{"compound": "Na2PdBr4", "space_group": "P2_1/c", "method": "r2SCAN+rVV10", "V/N [Å³/atom]": 27.0}
{"compound": "MoAu2", "space_group": "Immm", "method": "r2SCAN", "V/N [Å³/atom]": 17.0}